DFT results

At the r²SCANh level, rhombohedral Al7 As14 Ga6 Sb1 in R3 (treated as non-magnetic) shows an atomic volume of 23.4 Å3/atom.
According to r²SCAN+rVV10, tetragonal Ir1 Mo1 Nb1 O6 in P4₂nm has an atomic volume of 11.1 Å3/atom.
According to r²SCAN+rVV10, Ba2Sc2SnSb in P4/nmm has an atomic volume of 33.2 Å3/atom.
According to r²SCAN, rhombohedral Ba1 Nb2 O11 P2 in R-3m has an atomic volume of 14.7 Å3/atom.
According to r²SCANh, monoclinic Be8 Ga1 Mg7 S16 in P2 has an atomic volume of 18.2 Å3/atom.
According to r²SCAN, orthorhombic Ge1 Hf2 Ir1 Sc1 Si1 in Cmcm has an atomic volume of 18.2 Å3/atom.
At the r²SCAN level, monoclinic Mn1 O48 V16 Zn7 in C2/m shows an atomic volume of 11.1 Å3/atom.
At the r²SCAN level, orthorhombic Ga2 Ir1 Zr1 in Cmcm shows an atomic volume of 16.6 Å3/atom.
At the r²SCAN+rVV10 level, tetragonal Ge11 Sb1 in P-4m2 shows an atomic volume of 23.9 Å3/atom.
According to r²SCAN+rVV10, monoclinic Cs1 Sb4 Sn2 V6 in C2/m has an atomic volume of 23.6 Å3/atom.
According to r²SCAN+U, CdI2-type NiO₂ has an atomic volume of 10.3 Å3/atom.
At the r²SCAN level, tetragonal Ir4 Os1 Pd1 Ta2 in P4/mmm shows an atomic volume of 14.9 Å3/atom.